Computed values

Q: What does ωB97M-V/SMD//B3LYP-D4 with no outer waters give for the monoanion [CrCl(OH)₃(H₂O)₂]⁻ in water solution (octahedral, quartet)?
A: The Cr–Cl Wiberg BO is 0.36, the minimum chromium–hydroxide Wiberg bond index is 0.54, the max Wiberg BO for Cr–hydroxo bonds is 0.57 and the Wiberg bond order between Cr and coordinated water is 0.21.